According to PBEsol + SOC, YPtIn [P-62m] has a plasma energy of 3.4 eV, a root mean square Fermi speed of 0.34 ×10⁶ m/s, a states of both spins at Fermi level of 0.81 per eV per atom, an electron phonon coupling lambda of 0.51, a transport electron phonon coupling of 0.53 and a phonon energy below which half of the transport coupling lies of 13 meV.

At the DFT-r2SCAN level, LaMg2 [P6_3/mmc, hexagonal] shows a plasma energy of 2.4 eV, a root mean square Fermi speed of 0.26 ×10⁶ m/s, a coupling weighted logarithmic mean phonon energy of 8.1 meV, a coupling weighted root mean square phonon energy of 12 meV, a lambda times mean square phonon energy of 110 meV² and a phonon energy below which half of lambda lies of 6.8 meV.

According to DFT-r2SCAN, D019 yttrium trialuminide [P6_3/mmc, hexagonal] has a plasma energy of 4.5 eV, a root mean square Fermi speed of 0.68 ×10⁶ m/s, a coupling weighted logarithmic mean phonon energy of 23 meV, a coupling weighted root mean square phonon energy of 28 meV, a lambda times mean square phonon energy of 210 meV² and a phonon energy below which half of lambda lies of 26 meV.

According to PBEsol + SOC, YAuSn [P6_3mc, hexagonal] has a plasma energy of 1.7 eV, a root mean square Fermi speed of 0.40 ×10⁶ m/s, a coupling weighted logarithmic mean phonon energy of 11 meV, a coupling weighted root mean square phonon energy of 13 meV, a lambda times mean square phonon energy of 19 meV² and a phonon energy below which half of lambda lies of 10 meV.

According to PBEsol + SOC, Nb5Sb4 [I4/m, tetragonal] has a plasma energy of 2.7 eV, a root mean square Fermi speed of 0.33 ×10⁶ m/s, a coupling weighted logarithmic mean phonon energy of 17 meV, a coupling weighted root mean square phonon energy of 20 meV, a lambda times mean square phonon energy of 120 meV² and a phonon energy below which half of lambda lies of 17 meV.

According to DFT-r2SCAN, BaPd [Cmcm, orthorhombic] has a plasma energy of 1.6 eV, a root mean square Fermi speed of 0.46 ×10⁶ m/s, a coupling weighted logarithmic mean phonon energy of 7.3 meV, a coupling weighted root mean square phonon energy of 8.1 meV, a lambda times mean square phonon energy of 6.1 meV² and a phonon energy below which half of lambda lies of 7.3 meV.

At the DFT-r2SCAN level, La3Ga4Cl [I4/mcm, tetragonal] shows a plasma energy of 2.6 eV, a root mean square Fermi speed of 0.44 ×10⁶ m/s, a states of both spins at Fermi level of 0.32 per eV per atom, an electron phonon coupling lambda of 0.32, a transport electron phonon coupling of 0.33 and a phonon energy below which half of the transport coupling lies of 13 meV.

At the DFT-r2SCAN level, A15 Mo3Sn [Pm-3n, cubic] shows a plasma energy of 5.4 eV, a root mean square Fermi speed of 0.57 ×10⁶ m/s, a coupling weighted logarithmic mean phonon energy of 21 meV, a coupling weighted root mean square phonon energy of 22 meV, a lambda times mean square phonon energy of 240 meV² and a phonon energy below which half of lambda lies of 23 meV.

According to DFT-r2SCAN, BaSrAl2Ge2 [P-3m1, trigonal] has a plasma energy of 3.5 eV, a root mean square Fermi speed of 0.55 ×10⁶ m/s, a states of both spins at Fermi level of 0.42 per eV per atom, an electron phonon coupling lambda of 1.33, a transport electron phonon coupling of 1.31 and a phonon energy below which half of the transport coupling lies of 6.3 meV.

According to PBEsol + SOC, MgPd6Bi [P4/mmm, tetragonal] has a plasma energy (a) of 3.6 eV and a plasma energy (c) of 3.4 eV.

At the DFT-r2SCAN level, Zr3Rh [Cmcm, orthorhombic] shows a plasma energy (a) of 3.6 eV, a plasma energy (b) of 2.7 eV and a plasma energy (c) of 2.9 eV.

At the DFT-r2SCAN level, Sc2Ru12P7 [P-6, hexagonal] shows a plasma energy (a) of 1.4 eV and a plasma energy (c) of 2.9 eV.

According to DFT-r2SCAN, NdMg12 [I4/mmm, tetragonal] has a plasma energy of 4.3 eV, a root mean square Fermi speed of 0.71 ×10⁶ m/s, a states of both spins at Fermi level of 0.34 per eV per atom, an electron phonon coupling lambda of 0.21, a transport electron phonon coupling of 0.21 and a phonon energy below which half of the transport coupling lies of 16 meV.

At the PBEsol + SOC level, AuCu3-type LaTl3 shows a plasma energy of 4.6 eV, a root mean square Fermi speed of 0.55 ×10⁶ m/s, a coupling weighted logarithmic mean phonon energy of 7.3 meV, a coupling weighted root mean square phonon energy of 8.5 meV, a lambda times mean square phonon energy of 48 meV² and a phonon energy below which half of lambda lies of 7.1 meV.

At the PBEsol + SOC level, SrIrGa6 [P4/mmm] shows a plasma energy of 5.0 eV, a root mean square Fermi speed of 0.73 ×10⁶ m/s, a states of both spins at Fermi level of 0.34 per eV per atom, an electron phonon coupling lambda of 0.52, a transport electron phonon coupling of 0.52 and a phonon energy below which half of the transport coupling lies of 12 meV.

At the DFT-PBEsol level, FePd2 [I4/mmm] shows a plasma energy (carriers by spin, majority) of 5.1 eV, a states at Fermi level (carriers by spin, majority) of 0.13 per eV per atom, an electron phonon coupling lambda (carriers by spin, majority) of 0.063, a transport electron phonon coupling (carriers by spin, majority) of 0.057, a plasma energy (carriers by spin, minority) of 3.9 eV and a states at Fermi level (carriers by spin, minority) of 0.53 per eV per atom.

At the PBEsol + SOC level, SrGaSn [P6_3/mmc, hexagonal] shows a plasma energy (a) of 2.0 eV and a plasma energy (c) of 2.0 eV.

According to DFT-r2SCAN, TiRh4Zn2Al [P4/mmm] has a plasma energy of 4.0 eV, a root mean square Fermi speed of 0.63 ×10⁶ m/s, a coupling weighted logarithmic mean phonon energy of 20 meV, a coupling weighted root mean square phonon energy of 24 meV, a lambda times mean square phonon energy of 53 meV² and a phonon energy below which half of lambda lies of 20 meV.

At the DFT-r2SCAN level, HfPdAs [P-62m, hexagonal] shows a plasma energy (a) of 2.5 eV and a plasma energy (c) of 3.2 eV.

At the DFT-r2SCAN level, Hf4Al3 [P6/mmm, hexagonal] shows a plasma energy of 3.5 eV, a root mean square Fermi speed of 0.52 ×10⁶ m/s, a coupling weighted logarithmic mean phonon energy of 16 meV, a coupling weighted root mean square phonon energy of 19 meV, a lambda times mean square phonon energy of 73 meV² and a phonon energy below which half of lambda lies of 14 meV.

According to PBEsol + SOC, Ni2PdSb6 [P-31m, trigonal] has a plasma energy of 3.5 eV, a root mean square Fermi speed of 0.52 ×10⁶ m/s, a coupling weighted logarithmic mean phonon energy of 12 meV, a coupling weighted root mean square phonon energy of 15 meV, a lambda times mean square phonon energy of 57 meV² and a phonon energy below which half of lambda lies of 12 meV.

According to PBEsol + SOC, Sr3Ir4Sn4 [I-43m, cubic] has a plasma energy of 2.0 eV, a root mean square Fermi speed of 0.20 ×10⁶ m/s, a coupling weighted logarithmic mean phonon energy of 11 meV, a coupling weighted root mean square phonon energy of 14 meV, a lambda times mean square phonon energy of 120 meV² and a phonon energy below which half of lambda lies of 12 meV.

According to DFT-r2SCAN, MgPdSn [F-43m, cubic] has a plasma energy of 7.6 eV, a root mean square Fermi speed of 1.05 ×10⁶ m/s, a coupling weighted logarithmic mean phonon energy of 13 meV, a coupling weighted root mean square phonon energy of 16 meV, a lambda times mean square phonon energy of 89 meV² and a phonon energy below which half of lambda lies of 14 meV.

At the DFT-r2SCAN level, Ta2MoRh [Fm-3m, cubic] shows a plasma energy of 5.3 eV, a root mean square Fermi speed of 0.46 ×10⁶ m/s, a states of both spins at Fermi level of 0.82 per eV per atom, an electron phonon coupling lambda of 0.76, a transport electron phonon coupling of 0.78 and a phonon energy below which half of the transport coupling lies of 14 meV.

At the DFT-r2SCAN level, BaAl4 [I4/mmm, tetragonal] shows a plasma energy (a) of 4.5 eV and a plasma energy (c) of 2.2 eV.

At the DFT-r2SCAN level, L12 Pt3In [Pm-3m, cubic] shows a plasma energy of 5.0 eV, a root mean square Fermi speed of 0.44 ×10⁶ m/s, a states of both spins at Fermi level of 0.81 per eV per atom, an electron phonon coupling lambda of 0.43, a transport electron phonon coupling of 0.46 and a phonon energy below which half of the transport coupling lies of 10 meV.

According to DFT-PBEsol, Cu2MnIn [Fm-3m] has a plasma energy (carriers by spin, majority) of 6.0 eV, a states at Fermi level (carriers by spin, majority) of 0.16 per eV per atom, an electron phonon coupling lambda (carriers by spin, majority) of 0.28, a transport electron phonon coupling (carriers by spin, majority) of 0.33, a plasma energy (carriers by spin, minority) of 2.9 eV and a states at Fermi level (carriers by spin, minority) of 0.18 per eV per atom.

According to DFT-r2SCAN, Y2Ga2Te [R-3m] has a plasma energy of 2.4 eV, a root mean square Fermi speed of 0.59 ×10⁶ m/s, a coupling weighted logarithmic mean phonon energy of 17 meV, a coupling weighted root mean square phonon energy of 18 meV, a lambda times mean square phonon energy of 42 meV² and a phonon energy below which half of lambda lies of 19 meV.

According to DFT-r2SCAN, TaW [Cmmm, orthorhombic] has a plasma energy of 7.8 eV, a root mean square Fermi speed of 0.71 ×10⁶ m/s, a states of both spins at Fermi level of 0.76 per eV per atom, an electron phonon coupling lambda of 0.45, a transport electron phonon coupling of 0.42 and a phonon energy below which half of the transport coupling lies of 18 meV.

At the DFT-r2SCAN level, PrPtSn [Pnma, orthorhombic] shows a plasma energy of 3.4 eV, a root mean square Fermi speed of 0.44 ×10⁶ m/s, a states of both spins at Fermi level of 0.54 per eV per atom, an electron phonon coupling lambda of 0.50, a transport electron phonon coupling of 0.52 and a phonon energy below which half of the transport coupling lies of 9.4 meV.

At the PBEsol + SOC level, Y3IrPt2Sn3 [P-62m] shows a plasma energy of 3.3 eV, a root mean square Fermi speed of 0.43 ×10⁶ m/s, a states of both spins at Fermi level of 0.46 per eV per atom, an electron phonon coupling lambda of 0.28, a transport electron phonon coupling of 0.28 and a phonon energy below which half of the transport coupling lies of 14 meV.

At the PBEsol + SOC level, Pt2SnSi2 [P6_3/mmc, hexagonal] shows a plasma energy of 5.5 eV, a root mean square Fermi speed of 0.85 ×10⁶ m/s, a coupling weighted logarithmic mean phonon energy of 13 meV, a coupling weighted root mean square phonon energy of 20 meV, a lambda times mean square phonon energy of 150 meV² and a phonon energy below which half of lambda lies of 10 meV.